First-principles data

Compound & Symmetry & Theory & Remark & Energy of formation [eV/atom] \\
\hline
RePtS3Se & P3m1 & rVV10 & - & -0.3 \\
intermetallic Fe5PdPt6 & Immm & DFT (PBEsol) & - & -0.2 \\
intermetallic Ba2Cu4Sn3Bi & P-4m2 & HSE06 hybrid DFT & - & -0.4 \\
intermetallic Ti2Sn & P63/mmc & LAK & doubtful: it includes the strain energy of another functional's geometry & -0.2 \\